DFT results

Within TM, cubic Ag4BiSb [F-43m, #216] is found to have an electronic density of states near the Fermi level (within about 0.2 eV) of 0.346 states/eV per atom.
tetragonal Pb2Ru [P4/mmm, #123] was studied in MACE-MPA-0 (machine-learned potential), where its K_0 equals 55 GPa.
Within MN12-SX, monoclinic Ag2BiK3NaSb [Pm, #6] (Pm ordering, 52% unlike pairs) (remark: doubtful: a label or description may not fit the structure that was computed) is found to have a calculated bandgap energy of 1.37 eV.
monoclinic AgAuC4P4 [P2/c, #13] was studied in GGA-PBEsol, where its calculated bandgap energy equals 1.12 eV.